DFT results

According to r²SCAN, a Zn atom (bonded to 5 O at 1.93 to 2.25 Å) in amorphous InGaZnO4 (defect-free, quenched sample 5) (remark: such values missed their lab check; a learned potential made the glass) has a C_Q (e²qQ/h) of ⁶⁷Zn of -13.2 MHz and an electric field gradient asymmetry parameter of 0.44.